Computed values

Formula	Symmetry	System	Method	Volume [Å³ per atom]
Sn2Au2CuMn3	Amm2	uniaxial strain ε = +1% along [100]	PET-OMat-S (machine-learned potential)	17.1
Co2LiS2O2	Cm	(001) in-plane biaxial strain of +2.4%	PET-OMat-S (machine-learned potential)	12.7
HfTaSi	Amm2	+3% uniaxial strain along [010]	PBE	17.7
K2CrAgBr6	Fm-3m	-	PBEsol	28.6